First-principles data

B3LYP-D4/C-PCM gives transition state 2 along the aqueous F⁻ pathway cleaving Si-N in SiF3-N(SiH3)2, a cluster representing silicon nitride (6 further explicit waters, etchant at 1 mol/L, associative path; at this point: Si-O forms) a d(Si–N) for the bond to the leaving group of 1.762 Å, an unsigned wavenumber of the imaginary mode of 72 cm⁻¹, a Si···O distance for the bond being formed of 2.742 Å and an entering group–reaction centre–leaving group angle of 79 deg.
B3LYP-D4/C-PCM gives the fourth transition state in the aqueous cleavage of the Si-N bond of Si(NH2)F2-N(SiH3)2 (a cluster model of silicon nitride) by HF2⁻ with NH4⁺ (3 further explicit waters, etchant at 1 mol/L, its parts already together, associative path; at this point: H transfer) a d(Si–N) for the bond to the leaving group of 1.896 Å and an unsigned wavenumber of the imaginary mode of 1094 cm⁻¹.
B3LYP-D4/C-PCM gives TS2 for Si–N bond cleavage of Si(NHSiH3)2(NH2)–NH2 by HF2⁻/NH4⁺ in water, a cluster model of Si₃N₄ (3 further explicit waters, etchant at 1 mol/L, its parts already together, associative path; at this point: Si-N breaks) a d(Si–N) for the bond to the leaving group of 2.655 Å and an unsigned wavenumber of the imaginary mode of 116 cm⁻¹.
B3LYP-D4/C-PCM predicts that the intermediate in the aqueous cleavage of the Si-N bond of Si(OSiH3)3-NHSiH3 (a cluster model of silicon oxynitride) by OH⁻ with N(CH3)4⁺ (3 further explicit waters, etchant at 1 mol/L, its parts already together, associative path; at this point: adduct) has a d(Si–N) for the bond to the leaving group of 1.750 Å.
B3LYP-D4/C-PCM gives the intermediate formed in water when H2PO4⁻ cleaves the Si-N bond of Si(NH2)2(OH)-NH2 (cluster model of Si3N4) (3 further explicit waters, etchant at 1 mol/L, associative path; at this point: adduct) a d(Si–N) for the bond to the leaving group of 2.030 Å.
B3LYP-D4/C-PCM gives the second intermediate in the aqueous cleavage of the Si-N bond of SiF3-N(CH3)2 (a cluster model of SiCN) by OH⁻ (3 further explicit waters, etchant at 1 mol/L, associative path; at this point: adduct) a d(Si–N) for the bond to the leaving group of 1.997 Å, a silicon–oxygen distance in the new bond of 1.614 Å and an angle θ between the newly formed bond and the bond to the leaving group (LG) of 94 deg.
B3LYP-D4/C-PCM predicts that the third intermediate (INT3) in the aqueous cleavage of the Si-N bond of Si(NH2)2(OH)-NHSiH3, a silicon nitride cluster model, by the HF2⁻ anion (1 further explicit water, etchant at 1 mol/L, associative path; at this point: adduct) has a d(Si–N) for the bond to the leaving group of 1.988 Å, a silicon–fluorine distance in the new bond of 1.666 Å and an angle θ between the newly formed bond and the bond to the leaving group (LG) of 88 deg.
B3LYP-D4/C-PCM gives the third transition state in the aqueous cleavage of the Si-N bond of Si(NHSiH3)(NH2)2-NHSiH3 (a cluster model of silicon nitride) by F⁻ with NH4⁺ (3 further explicit waters, etchant at 1 mol/L, its parts already together, associative path; at this point: Si-N breaks) a d(Si–N) for the bond to the leaving group of 2.473 Å and an unsigned wavenumber of the imaginary mode of 132 cm⁻¹.
B3LYP-D4/C-PCM predicts that INT2, acid hydrolysis of the Si–N bond of silicon nitride cluster SiF3–N(SiH3)2 with H3O⁺ in water (6 further explicit waters, etchant at 1 mol/L, associative path; at this point: adduct) has a d(Si–N) for the bond to the leaving group of 1.735 Å, a silicon–oxygen distance in the new bond of 1.677 Å and an angle θ between the newly formed bond and the bond to the leaving group (LG) of 124 deg.
B3LYP-D4/C-PCM gives the first intermediate in the aqueous cleavage of the Si-N bond of SiF3-NHCH3 (a cluster model of SiCN) by OH⁻ (3 further explicit waters, etchant at 1 mol/L, associative path; at this point: adduct) a d(Si–N) for the bond to the leaving group of 1.698 Å, a silicon–oxygen distance in the new bond of 1.858 Å and an angle θ between the newly formed bond and the bond to the leaving group (LG) of 91 deg.
B3LYP-D4/C-PCM gives the second transition state in the aqueous cleavage of the Si-N bond of Si(OSiH3)2(NH2)-NHSiH3 (a cluster model of silicon oxynitride) by F⁻ with NH4⁺ (3 further explicit waters, etchant at 1 mol/L, its parts already together, associative path; at this point: H transfer) a d(Si–N) for the bond to the leaving group of 1.723 Å and an unsigned wavenumber of the imaginary mode of 1067 cm⁻¹.
B3LYP-D4/C-PCM gives the third saddle point on the path by which water, aided by H3PO4, cleaves the Si–N bond of the silicon nitride model compound SiF3-NHSiF3 in aqueous solution (3 further explicit waters, etchant at 1 mol/L, associative path; at this point: 2 H transfers) a d(Si–N) for the bond to the leaving group of 1.847 Å and an unsigned wavenumber of the imaginary mode of 481 cm⁻¹.
B3LYP-D4/C-PCM gives the intermediate in the aqueous cleavage of the Si-N bond of Si(NH2)2(OH)-NHSiH3 (a cluster model of silicon nitride) by water (no further explicit waters, etchant at 1 mol/L, associative path; at this point: adduct) a d(Si–N) for the bond to the leaving group of 1.749 Å.
B3LYP-D4/C-PCM gives the fourth transition state in the aqueous cleavage of the Si-N bond of Si(OH)3-NH2 (a cluster model of silicon nitride) by OH⁻ (2 further explicit waters, etchant at 1 mol/L, associative path; at this point: Si-N breaks) a d(Si–N) for the bond to the leaving group of 2.470 Å and an unsigned wavenumber of the imaginary mode of 155 cm⁻¹.
B3LYP-D4/C-PCM predicts that the third transition state in the aqueous cleavage of the Si-N bond of Si(NHSiH3)F2-NHSiH3 (a cluster model of silicon nitride) by two HF (3 further explicit waters, etchant at 1 mol/L, its parts already together, associative path; at this point: H transfer) has a d(Si–N) for the bond to the leaving group of 1.834 Å and an unsigned wavenumber of the imaginary mode of 406 cm⁻¹.
B3LYP-D4/C-PCM predicts that the first transition state of HF-mediated Si-N bond cleavage in Si(OH)3-NHSi(OH)3 (silicon nitride cluster) with H3PO4 present, in water (3 further explicit waters, etchant at 1 mol/L, its parts already together, associative path; at this point: Si-F forms and 2 H transfers) has a d(Si–N) for the bond to the leaving group of 1.888 Å, an unsigned wavenumber of the imaginary mode of 240 cm⁻¹, a Si···F distance for the bond being formed of 2.260 Å and an entering group–reaction centre–leaving group angle of 174 deg.
B3LYP-D4/C-PCM predicts that the third activated complex formed as H3PO4 breaks the Si–N bond of SiF3-NHSiH3 (a cluster mimicking silicon nitride) in aqueous solution (6 further explicit waters, etchant at 1 mol/L, associative path; at this point: Si-O forms) has a d(Si–N) for the bond to the leaving group of 1.909 Å, an unsigned wavenumber of the imaginary mode of 81 cm⁻¹, a Si···O distance for the bond being formed of 3.068 Å and an entering group–reaction centre–leaving group angle of 91 deg.
B3LYP-D4/C-PCM predicts that the first transition state in the aqueous cleavage of the Si-N bond of Si(OSi(OH)3)(OH)2-NHSiH3 (a cluster model of nitride with silica on it) by HF2⁻ with NH4⁺ (3 further explicit waters, etchant at 1 mol/L, its parts already together, associative path; at this point: Si-F forms) has a d(Si–N) for the bond to the leaving group of 1.867 Å, an unsigned wavenumber of the imaginary mode of 172 cm⁻¹, a Si···F distance for the bond being formed of 2.384 Å and an entering group–reaction centre–leaving group angle of 171 deg.
B3LYP-D4/C-PCM predicts that the third intermediate along the aqueous, NH3-aided hydrolysis pathway of silicon nitride, modeled as Si-N bond cleavage in the Si(NH2)F2-NHSiH3 cluster (3 further explicit waters, etchant at 1 mol/L, associative path; at this point: adduct) has a d(Si–N) for the bond to the leaving group of 1.822 Å.
B3LYP-D4/C-PCM predicts that the second intermediate in the aqueous cleavage of the Si-N bond of Si(NH2)(OH)2-N(SiH3)2 (a cluster model of silicon nitride) by F⁻ with NH4⁺ (3 further explicit waters, etchant at 1 mol/L, its parts already together, associative path; at this point: adduct) has a d(Si–N) for the bond to the leaving group of 1.863 Å, a silicon–fluorine distance in the new bond of 1.744 Å and an angle θ between the newly formed bond and the bond to the leaving group (LG) of 89 deg.
ωB97X-D3(BJ) predicts that the reactant complex of the gas-phase ligand exchange Sb(N(CH3)2)3 + SiH2Cl2 → Sb(N(CH3)2)2Cl + SiH2ClN(CH3)2 (singlet) has a distance between the Si and N atoms that become bonded in the reaction of 2.12 Å and a MBO of the Si–N bond that forms in the reaction of 0.49.
B3LYP-D4/C-PCM gives the first intermediate in the aqueous cleavage of the Si-N bond of Si(OH)2F-NHSiH3 (a cluster model of silicon nitride) by HF2⁻ with NH4⁺ (3 further explicit waters, etchant at 1 mol/L, its parts already together, associative path; at this point: adduct) a d(Si–N) for the bond to the leaving group of 1.756 Å.
B3LYP-D4/C-PCM gives the second intermediate in the aqueous cleavage of the Si-N bond of SiF2-NH in the ring SiF2NH(SiH2NH) (a cluster model of silicon nitride) by HF2⁻ (3 further explicit waters, etchant at 1 mol/L, associative path; at this point: adduct) a d(Si–N) for the bond to the leaving group of 1.720 Å.
B3LYP-D4/C-PCM predicts that the second intermediate in the aqueous cleavage of the Si-N bond of SiCl(OH)2-NHSiH3 (a cluster model of nitride with leftover Cl) by water (helped by NH3) (3 further explicit waters, etchant at 1 mol/L, associative path; at this point: adduct) has a d(Si–N) for the bond to the leaving group of 1.908 Å.
B3LYP-D4/C-PCM predicts that the first transition state for cleavage of the Si–N bond in the SiBN cluster model Si(NH2)3-NHBH2 by HF2⁻ in aqueous solution (3 further explicit waters, etchant at 1 mol/L, associative path; at this point: Si-F forms and H transfer) has a d(Si–N) for the bond to the leaving group of 1.810 Å, an unsigned wavenumber of the imaginary mode of 86 cm⁻¹, a Si···F distance for the bond being formed of 2.081 Å and an entering group–reaction centre–leaving group angle of 178 deg.
B3LYP-D4/C-PCM gives intermediate II of the aqueous-phase hydrolysis of Si–N in SiF3–NHSiF3 (silicon nitride cluster) (3 further explicit waters, in pure water, associative path; at this point: adduct) a d(Si–N) for the bond to the leaving group of 1.741 Å, a silicon–oxygen distance in the new bond of 1.682 Å and an angle θ between the newly formed bond and the bond to the leaving group (LG) of 124 deg.
B3LYP-D4/C-PCM predicts that the fourth intermediate in the aqueous cleavage of the Si-N bond of Si(NHSiH3)2F-NHSiH3 (a cluster model of silicon nitride) by acid hydrolysis with H3O⁺ (3 further explicit waters, etchant at 1 mol/L, associative path; at this point: adduct) has a d(Si–N) for the bond to the leaving group of 1.980 Å, a silicon–oxygen distance in the new bond of 1.659 Å and an angle θ between the newly formed bond and the bond to the leaving group (LG) of 85 deg.
B3LYP-D4/C-PCM gives the first intermediate in the aqueous cleavage of the Si-N bond of Si(SiH3)2(NH2)-NHSiH3 (a cluster model of silicon-rich nitride) by water (helped by H3PO4) (3 further explicit waters, etchant at 1 mol/L, associative path; at this point: adduct) a d(Si–N) for the bond to the leaving group of 1.758 Å, a silicon–oxygen distance in the new bond of 1.847 Å and an angle θ between the newly formed bond and the bond to the leaving group (LG) of 95 deg.
B3LYP-D4/C-PCM predicts that the fourth transition state in the aqueous cleavage of the Si-N bond of Si(NH2)(OH)2-NH2 (a cluster model of silicon nitride) by two HF (3 further explicit waters, etchant at 1 mol/L, its parts already together, associative path; at this point: Si-N breaks) has a d(Si–N) for the bond to the leaving group of 2.932 Å and an unsigned wavenumber of the imaginary mode of 121 cm⁻¹.
B3LYP-D4/C-PCM predicts that the second intermediate in the aqueous cleavage of the Si-N bond of Si(NH2)(OH)2-NH2 (a cluster model of silicon nitride) by H2PO4⁻ (3 further explicit waters, etchant at 1 mol/L, associative path; at this point: adduct) has a d(Si–N) for the bond to the leaving group of 1.994 Å.
ωB97X-D3(BJ) predicts that the gas-phase protolysis SiF(NH2)3 + NH3 → Si(NH2)4 + HF has a length of the newly formed Si–N bond in the first product of 1.72 Å, a Si–N Mayer bond order in the first product (new bond) of 1.18, a q_Hirshfeld(Si) in product 1 of 0.46 e, a distance between the newly bonded H and F atoms in the second product of 0.93 Å and a BO_Mayer(H–F) of the new bond in product 2 of 0.97.
B3LYP-D4/C-PCM predicts that the first intermediate in the aqueous cleavage of the Si-N bond of SiF3-NHSi(CH3)3 (a cluster model of SiCN) by OH⁻ (3 further explicit waters, etchant at 1 mol/L, associative path; at this point: adduct) has a d(Si–N) for the bond to the leaving group of 1.729 Å, a silicon–oxygen distance in the new bond of 1.687 Å and an angle θ between the newly formed bond and the bond to the leaving group (LG) of 124 deg.